Computed values

At the PBE level, gallium-site mercury (site 2 of 2) in Ga$_2$AlN$_3$ (space group P3m1) (1/8 substitution) shows a length of lattice vector a of 3.207 angstrom, a lattice parameter c of 7.938 angstrom, a mean distance between the dopant and its 4 nearest neighbours of 2.222 angstrom and a volume change per atom of 3.462 %.
At the RPBE level, hcp zinc metal(10-10) surface (space group P6$_3$/mmc) (9.1 Å thick film) shows a density of electronic states g(E) within roughly 0.4 eV on either side of the Fermi level of 0.321 states/eV per atom.
At the PBEsol level, MoPt2-type VNi$_2$(001) surface (3.8 Å thick film) shows a density of electronic states g(E) within roughly 0.2 eV on either side of the Fermi level of 2.020 states/eV per atom.
At the r²SCAN level, TaTiNb2O8 (space group Pmmm) shows a total magnetic moment per atom of 0.10 μB/atom.
At the PW91 level, HfTiC$_2$(110) surface (space group P4/mmm) (6.7 Å thick film) shows a density of electronic states g(E) within roughly 0.2 eV on either side of the Fermi level of 0.210 states/eV per atom.
At the revPBE level, TiAu$_3$(100) surface (space group I4/mmm) (8.5 Å thick film) shows a density of electronic states g(E) within roughly 0.2 eV on either side of the Fermi level of 0.741 states/eV per atom, a near-E$_F$ spin polarization of 17.34 % and a largest on-site spin moment of 0.346 μB.
At the LDA (VWN) level, CdI2-type hafnium(IV) selenide (remark: doubtful: the gap is so narrow that the bands may be crossed or inverted) shows a computed energy gap of 0.14 eV. As measured, it has a band gap of 1.13 eV (n-type).
According to PBE+D3(BJ), tin-site antimony (next to 6 Se) in Sn$_2$SSe$_3$ (space group P3m1) (1/8 substitution) has a length of lattice vector a of 3.804 angstrom, a lattice parameter c of 11.88 angstrom, a mean distance between the dopant and its 6 nearest neighbours of 2.760 angstrom and a volume change per atom of 0.059 %.
According to LDA, L12 Ni$_3$Fe has a near-E$_F$ spin polarization of -59.03 % and a largest on-site spin moment of 2.749 μB. As measured, Ni3Fe (Pm-3m) has an ordered moment of 2.97 μB (Cu3Au type (L1_2), for Fe, 298 K, neutron diffraction and magnetization).
At the r²SCAN level, ZrGeTe$_4$(110) surface (space group Cmc2$_1$) (7.7 Å thick film) shows a ⟨d$_{NN}$⟩ of 2.715 angstrom, a film thickness (nucleus to nucleus) of 7.483 angstrom and a shortest interatomic distance of 2.546 angstrom.
At the revTPSS level, a neutral Al vacancy in V2AlC MAX phase (space group P63/mmc) (32-atom cell, from the pure elements) (remark: doubtful: it includes the strain energy of another functional's geometry) shows a formation energy of 3.34 eV.
According to HSE06@PBE, the (001) surface of scheelite SrWO4 (space group I41/a) (8.9 Å film) has a valence band maximum below the vacuum level of 8.43 eV.